Within PET-OMat-S (machine-learned potential), Li2ThN2 (P-3m1) is found to have an elastic tensor component C44 of 57.45 GPa, a Voigt-Reuss-Hill Poisson ratio ν_VRH of 0.260, a longitudinal sound speed in the polycrystalline material of 5.304 km/s, a transverse sound velocity v_t of the polycrystalline aggregate of 3.020 km/s and an elastic-constant Debye temperature T_D of 424.1 K. Within r²SCAN, Fe2Al3 (P-3m1) (remark: not the ground state; doubtful) is found to have an elastic tensor component C44 of 67.31 GPa, a M_orb for the most magnetic atomic species of 0.059 μB, a Voigt-Reuss-Hill Poisson ratio ν_VRH of 0.257, a longitudinal sound speed in the polycrystalline material of 6.784 km/s, a transverse sound velocity v_t of the polycrystalline aggregate of 3.881 km/s and an elastic-constant Debye temperature T_D of 524.3 K. SrMg2As2O8 (R-3) was studied in SevenNet-0 (machine-learned potential), where its elastic tensor component C44 equals 30.57 GPa, its Voigt-Reuss-Hill Poisson ratio ν_VRH equals 0.232, its longitudinal sound speed in the polycrystalline material equals 4.901 km/s, its transverse sound velocity v_t of the polycrystalline aggregate equals 2.895 km/s and its elastic-constant Debye temperature T_D equals 407.5 K. Within MACE-MPA-0 (machine-learned potential), Li2CuPS4 (I-42m) is found to have an elastic tensor component C44 of 14.54 GPa, a Voigt-Reuss-Hill Poisson ratio ν_VRH of 0.314, a longitudinal sound speed in the polycrystalline material of 4.921 km/s, a transverse sound velocity v_t of the polycrystalline aggregate of 2.561 km/s and an elastic-constant Debye temperature T_D of 320.7 K. ordered TiFeRhGa0.5Al0.5 (P-4m2) was studied in PET-OMat-S+D3(BJ) (machine-learned potential), where its elastic tensor component C44 equals 118.1 GPa, its Voigt-Reuss-Hill Poisson ratio ν_VRH equals 0.261, its longitudinal sound speed in the polycrystalline material equals 6.634 km/s, its transverse sound velocity v_t of the polycrystalline aggregate equals 3.773 km/s and its elastic-constant Debye temperature T_D equals 533.3 K. Within PET-OMat-S (machine-learned potential), SrCoCuZn (R3m) (keeping the SrPdCuZn lattice) is found to have an elastic tensor component C44 of 10.58 GPa, a Voigt-Reuss-Hill Poisson ratio ν_VRH of 0.257, a longitudinal sound speed in the polycrystalline material of 3.351 km/s, a transverse sound velocity v_t of the polycrystalline aggregate of 1.916 km/s and an elastic-constant Debye temperature T_D of 226.1 K. Ca4CdPb2 (R-3m) was studied in PBEsol, where its elastic tensor component C44 equals 21.54 GPa, its Voigt-Reuss-Hill Poisson ratio ν_VRH equals 0.217, its longitudinal sound speed in the polycrystalline material equals 3.495 km/s, its transverse sound velocity v_t of the polycrystalline aggregate equals 2.100 km/s and its elastic-constant Debye temperature T_D equals 219.8 K. Within SevenNet-0 (machine-learned potential), Ta4V5 (P-3m1) (keeping the Ta4Nb5 lattice) is found to have an elastic tensor component C44 of 23.92 GPa, a Voigt-Reuss-Hill Poisson ratio ν_VRH of 0.393, a longitudinal sound speed in the polycrystalline material of 3.438 km/s, a transverse sound velocity v_t of the polycrystalline aggregate of 1.441 km/s and an elastic-constant Debye temperature T_D of 184.2 K. Au4Ag5 (I4/mmm) was studied in SevenNet-0 (machine-learned potential), where its elastic tensor component C44 equals 14.16 GPa, its Voigt-Reuss-Hill Poisson ratio ν_VRH equals 0.443, its longitudinal sound speed in the polycrystalline material equals 3.035 km/s, its transverse sound velocity v_t of the polycrystalline aggregate equals 0.971 km/s and its elastic-constant Debye temperature T_D equals 125.4 K. ScPtAuAl (F-43m) was studied in PBEsol, where its elastic tensor component C44 equals 15.38 GPa, its Voigt-Reuss-Hill Poisson ratio ν_VRH equals 0.450, its longitudinal sound speed in the polycrystalline material equals 3.840 km/s, its transverse sound velocity v_t of the polycrystalline aggregate equals 1.155 km/s and its elastic-constant Debye temperature T_D equals 153.9 K. Within SevenNet-l3i5 (machine-learned potential), Y2InC (P63/mmc) is found to have an elastic tensor component C44 of 38.02 GPa, a Voigt-Reuss-Hill Poisson ratio ν_VRH of 0.282, a longitudinal sound speed in the polycrystalline material of 4.800 km/s, a transverse sound velocity v_t of the polycrystalline aggregate of 2.644 km/s and an elastic-constant Debye temperature T_D of 310.5 K. Within MACE-MPA-0 (machine-learned potential), Y2Ni3AlGe4 (P-4m2) is found to have an elastic tensor component C44 of 24.15 GPa, a Voigt-Reuss-Hill Poisson ratio ν_VRH of 0.359, a longitudinal sound speed in the polycrystalline material of 4.824 km/s, a transverse sound velocity v_t of the polycrystalline aggregate of 2.260 km/s and an elastic-constant Debye temperature T_D of 296.3 K. BaAuZn2Si (I4mm) was studied in MACE-MPA-0 (machine-learned potential), where its elastic tensor component C44 equals 37.29 GPa, its Voigt-Reuss-Hill Poisson ratio ν_VRH equals 0.321, its longitudinal sound speed in the polycrystalline material equals 3.598 km/s, its transverse sound velocity v_t of the polycrystalline aggregate equals 1.846 km/s and its elastic-constant Debye temperature T_D equals 219.7 K. Within PET-OMat-S (machine-learned potential), Ba6AlSbAs (P-6) is found to have an elastic tensor component C44 of 15.22 GPa, a Voigt-Reuss-Hill Poisson ratio ν_VRH of 0.286, a longitudinal sound speed in the polycrystalline material of 2.796 km/s, a transverse sound velocity v_t of the polycrystalline aggregate of 1.531 km/s and an elastic-constant Debye temperature T_D of 146.1 K. Within r²SCAN, NbIr3 (Pm-3m) is found to have an elastic tensor component C44 of 263.6 GPa, a Voigt-Reuss-Hill Poisson ratio ν_VRH of 0.234, a longitudinal sound speed in the polycrystalline material of 5.798 km/s, a transverse sound velocity v_t of the polycrystalline aggregate of 3.416 km/s and an elastic-constant Debye temperature T_D of 458.8 K. Cu2Sc3AlO8 (R-3m) was studied in SevenNet-l3i5 (machine-learned potential), where its elastic tensor component C44 equals 34.57 GPa, its Voigt-Reuss-Hill Poisson ratio ν_VRH equals 0.348, its longitudinal sound speed in the polycrystalline material equals 6.574 km/s, its transverse sound velocity v_t of the polycrystalline aggregate equals 3.176 km/s and its elastic-constant Debye temperature T_D equals 470.4 K.